DFT results

r2SCAN meta-GGA run on rutile SnO2 (space group P42/mnm), (100) surface, 12.1 Å film finished: ionization potential = 8.41 eV; vs observed: SnO2 (P42/mnm): ionisation energy 7.9 eV (valence band maximum relative to vacuum)
DFT (PBE) run on polar orthorhombic ZrO2 (100), 7.9 Å film finished: ionization potential = 7.29 eV
r2SCAN+rVV10 run on ordered Ge0.5Si0.5O2 (110) (space group I41md, tetragonal), 6.5 Å film finished: ionization potential = 8.90 eV
PBEsol+D3 run on As2Te3 (space group C2/m), sheet, 3 layers finished: ionization potential = 4.78 eV
DFT (PBEsol) run on ZnSnSb2, (110) film, about 9 Å thick, with P for the outermost Sb finished: ionization potential = 4.89 eV
DFT (PBE) run on R8 Si (11-20) (space group R-3, rhombohedral), 7.1 Å film, hydrogen-capped finished: ionization potential = 4.87 eV
HSEsol run on TaAs (100) (space group I41md, tetragonal), 3.4 Å film finished: ionization potential = 5.18 eV
DFT (PBEsol) run on AuAlAsBr (010) (space group Cc, monoclinic), 18.2 Å film finished: ionization potential = 5.23 eV
HSE06@PBE run on Janus SnSSe, sheet, 4 layers (remark: doubtful) finished: ionization potential = 6.83 eV
optB88-vdW run on ordered Sn0.5Ge0.5N (010) (space group Ima2, orthorhombic), 7.7 Å film finished: ionization potential = 4.70 eV
DFT (PBEsol) run on InAlN2 (space group I-42d), (110) surface, 10.1 Å film finished: ionization potential = 5.38 eV
DFT (PBEsol) run on MgZnSe2 (space group P3m1), (11-20) surface, 6.1 Å film finished: ionization potential = 5.97 eV
HSE06@PBE run on ordered CdSe0.5S0.5 (100) (space group Pmn21, orthorhombic), 6.4 Å film finished: ionization potential = 6.36 eV
PW91 run on ordered Mg0.25Zn0.75O (010) (space group Amm2, orthorhombic), 11.9 Å film finished: ionization potential = 5.94 eV
DFT (PBE) run on MoSTe, sheet (remark: doubtful) finished: ionization potential = 5.85 eV
DFT (PBE) run on Pb5S2Se3 (space group C2/m), (110) surface, 4.1 Å film finished: ionization potential = 4.56 eV
PBE+D3(BJ) run on GaAlSb2 (space group Pmc21), (010) surface, 7.6 Å film finished: ionization potential = 4.62 eV
DFT-LDA run on 1T-SnSe2 (space group P-3m1), sheet, 1 layer finished: ionization potential = 6.17 eV
PW91 run on Li2TaSbO6 (11-20) (space group R-3, rhombohedral), 7.8 Å film finished: ionization potential = 7.23 eV
DFT (PBE) run on Bi2Sb2Se3Te3 (010) (space group Cm, monoclinic), 6.3 Å film finished: ionization potential = 4.80 eV
DFT (PBEsol) run on Sc3C2F (space group P-3m1), (11-20) surface, 9.9 Å film finished: ionization potential = 3.30 eV
DFT (PBE) run on GaAlO3 (010) (space group Cc, monoclinic), 11.2 Å film finished: ionization potential = 7.01 eV
DFT (PBEsol) run on Si4H, sheet, with Cl for the outermost H finished: ionization potential = 5.44 eV
r2SCAN meta-GGA run on AlTaO4 (001) (space group C2/m, monoclinic), 12.4 Å film finished: ionization potential = 7.16 eV
HSE06@PBE run on NaH (001) (space group Fm-3m, cubic), 12.0 Å film finished: ionization potential = 4.90 eV
PBE0@PBE run on Nb2O5 (100) (space group Pmmn, orthorhombic), 9.5 Å film finished: ionization potential = 7.87 eV; vs observed: Nb2O5 (phase not stated): ionisation energy 7.79 eV
revPBE+D3(BJ) run on ZnSiN2 (11-20) (space group P3m1, trigonal), 7.6 Å film finished: ionization potential = 5.07 eV
LAK run on Mg2AsCl (11-20) (space group R3m, rhombohedral), 8.7 Å film finished: ionization potential = 5.51 eV
DFT (PBEsol) run on ordered Sc0.5In0.5N (110) (space group P4/mmm, tetragonal), 11.4 Å film finished: ionization potential = 3.85 eV
optB88-vdW run on Zn3S2Se (010) (space group Imm2, orthorhombic), 5.8 Å film finished: ionization potential = 5.90 eV
DFT (PBE) run on AlNbO4 (010) (space group Cmmm, orthorhombic), 12.9 Å film finished: ionization potential = 7.17 eV
DFT (PBEsol) run on BeZnSnGeP4 (100) (space group I-4, tetragonal), 13.5 Å film finished: ionization potential = 5.01 eV